* amorphous In-Ga-Zn oxide (In:Ga:Zn = 1:4:1), Ga atom (neighbours O at 1.85, 1.86, 1.92 and 2.00 Å; nearest metal In at 3.15 Å; 2.06 Å from the defect) at an O vacancy (charge +1; the missing O was bonded to 3 Ga; nearest metals Ga at 1.8 Å, Ga at 2.1 Å, Ga at 3.0 Å, Zn at 3.1 Å and Ga at 3.5 Å): DFT-r2SCAN (remark: a learned potential made the glass; this form is never the stable one in HSE06) s-like net spin within the atom's PAW radius 0.012 electrons, np↑ − np↓ within the atomic PAW sphere 0.010 electrons, d-orbital spin population in the atom's PAW sphere 0.007 electrons
* low-density non-crystalline InGaZnO4 (mass density 5.24 g/cm³), In atom (neighbours O at 2.03, 2.06, 2.07 and 2.08 Å; nearest metal In at 3.36 Å; 5.95 Å from the defect) at an O vacancy holding one H (charge 0; as H on metal; the missing O was bonded to 2 Ga and 1 Zn; nearest metals Ga at 1.8 Å, Ga at 1.8 Å, In at 3.0 Å, Zn at 3.1 Å and Zn at 4.0 Å): DFT-r2SCAN (remark: a learned potential made the glass; this form is never the stable one in HSE06) s-like net spin within the atom's PAW radius 0.002 electrons, np↑ − np↓ within the atomic PAW sphere 0.001 electrons, d-orbital spin population in the atom's PAW sphere 0.000 electrons
* amorphous Ga-Zn-O with Ga:Zn = 1:2, Zn atom (neighbours O at 1.95, 1.97, 1.97, 2.12 and 2.37 Å; nearest metal Zn at 2.69 Å; 4.79 Å from the defect) at an O vacancy holding one H (charge 0; as H on metal; the missing O was bonded to 1 Ga and 2 Zn; nearest metals Zn at 1.2 Å, Ga at 1.7 Å, Zn at 2.5 Å, Zn at 3.3 Å and Ga at 3.4 Å): LAK on r²SCAN geometries (remark: a learned potential made the glass; it may ionize in a larger cell; this form is never the stable one in HSE06) s-like net spin within the atom's PAW radius 0.004 electrons, np↑ − np↓ within the atomic PAW sphere 0.003 electrons, d-orbital spin population in the atom's PAW sphere 0.003 electrons
* non-crystalline In–Ga–Zn oxide with [In]:[Ga]:[Zn] = 2:3:1, Zn atom (neighbours O at 1.96, 2.06, 2.12 and 2.22 Å; H at 1.73 Å; nearest metal In at 2.87 Å; 1.73 Å from the defect) at an O vacancy with one H 2.3 Å away (charge 0; as H on metal; the missing O was bonded to 2 In and 1 Ga; the metals nearest to the vacant site are Ga at 1.6 Å, In at 1.9 Å, In at 3.3 Å, In at 3.4 Å and Ga at 3.6 Å): LAK on r²SCAN geometries (remark: a learned potential made the glass; this form is never the stable one in HSE06) s-like net spin within the atom's PAW radius 0.002 electrons, np↑ − np↓ within the atomic PAW sphere 0.002 electrons, d-orbital spin population in the atom's PAW sphere 0.002 electrons